DFT results

CaMn2Si2 (space group I4/mmm) by r²SCAN -> net magnetic moment μ 0.00 μ_B/atom
anti-Ruddlesden-Popper Ba4Sb2O (space group I4/mmm) by HSE -> theoretical smallest direct gap 1.16 eV
Sc2NBr (space group P63/mmc) by r²SCAN (remark: the crystal is unstable) -> reaction exothermicity with solid magnesium 2.66 eV atom⁻¹
BaSr2AlO4F (space group I4/mcm) by r²SCAN -> volume per atom 14.8 Å³ per atom